First-principles data

Compound; Case; Theory; Remark; Result
Si(100)-2×1 with the dangling bond of every dimer atom saturated by one F; etch step (*Si)2(*SiF)Si• + Br2(g) → (*Si)2(*SiF)SiBr + Br(g) (the dangling bond taking Br from Br2), 1.18 nm² cell; HSE06-D3(BJ)//r²SCAN+rVV10; its k-points omit Γ, so the gap may be too wide; "calculated pre-reaction bandgap of the thin slab with surface states 1.44 eV; highest occupied level of the slab relative to the vacuum level before reaction -6.73 eV; E_LUMO (slab, before reaction, vs. vacuum) -5.29 eV"
AlH₂I adsorbed on the Al/Rh termination of RhAl(110); -; rev-vdW-DF2; "this method missed its lab check; a bond is so stretched that an adsorbate may be little more than its pieces; some starts fell apart, so it may be short-lived"; "adsorption energy E_ads (negative = bound) -3.22 eV; ΔEf (vs. Al(s), HI(g), H₂(g)) -3.27 eV"